| Compound | Space group | System | Method | Remark | Result |
|---|---|---|---|---|---|
| a single W adatom on TiN(111), with a full layer of O in the places of the next N | - | - | r²SCAN+rVV10 | this method missed its lab check on metal adatoms; an idealized termination | adatom adsorption energy, E_ads = E(slab+atom) − E(slab) − E(atom) -3.871 eV |
| (213̄3) twin boundary in hcp Zr | - | - | RPBE | not checked against measurements; may depend on the cell's size | work of separation 2.59 J/m2 |
| Si-doped rutile TiO₂ (1 Si replacing Ti in 8 formula units) | - | (110)-oriented film under +2% biaxial strain, space group C2, axes of the ideal rutile cell with a ≤ b | PBEsol on r²SCAN+rVV10 geometries | this method missed its lab check; for one orientation of the dopants | a-axis high-frequency permittivity ε∞ 6.73; bb component of the electronic dielectric tensor 6.73; clamped-ion dielectric constant in the c direction 8.10 |
| Zr(OiPr)4 adsorbed on bare Cu(111) | - | molecular adsorption, coverage 0.67 nm⁻² | r²SCAN+rVV10 | this method missed its lab check; counts from the monomer, though the vapour can be largely dimers | E_ads (negative for stable adsorption) -2.00 eV |
| tetragonal (P42/nmc) Hf0.5Zr0.5O2 with Al on 3.12% of the cation sites, Y on 3.12% of the cation sites and compensating vacancies on 1.56% of the O sites | - | stress-free, one quasi-random Hf15Zr15AlYO63 cell | r²SCAN+rVV10 | - | effective number of nearest neighbors of Y 7.8; mean bond distance of Y to its bonded neighbours 2.321 Å; effective number of nearest neighbors of O 3.2; mean bond distance of O to its bonded neighbours 2.127 Å |
| Li₄Ba₃Sb₄ | Immm, No. 71 | r2SCAN-optimized geometry with lattice parameters a < b < c | DFT-PBEsol | without dispersion, so weakly bound layers or chains may lie too far apart; it has a gap, or nearly one, in some functional, so may be no metal | resistivity–mean free path product for transport along a, constant-λ approximation 129 ×10⁻¹⁶ Ω m²; ρ₀λ product along b (constant mean free path approximation) 73.6 ×10⁻¹⁶ Ω m²; ρ₀λ product along c (constant mean free path approximation) 967 ×10⁻¹⁶ Ω m²; product of bulk resistivity and electron mean free path ρ0λ (constant λ, conductivity averaged over directions) 134 ×10⁻¹⁶ Ω m² |
| substitutional defect Cr_W in an unsupported 2H-WSe₂ sheet one monolayer thick | - | - | rev-vdW-DF2 | its spin or shape changed in this method; not checked against measurements | zero-charge formation energy from bcc Cr and bcc W metals 0.35 eV |
| gas-phase reaction AlCl2(NSi2H6) → AlCl2 + NSi2H6 | - | NSi2H6: disilylamido | CCSD(T)//PBE0-D3(BJ) | not checked against measurements | bond dissociation enthalpy, ΔH_298 473.7 kJ mol⁻¹ |